Calculations on orthorhombic CoRuPt2Ni3 (Imm2, no. 44) with HISS (remark: doubtful: it includes the strain energy of another functional's geometry) yield a mixing energy relative to CoPt$_{3}$Ni$_{3}$ and CoRu$_{3}$Ni$_{3}$ in the Imm2 structure of -18.53 meV atom⁻¹.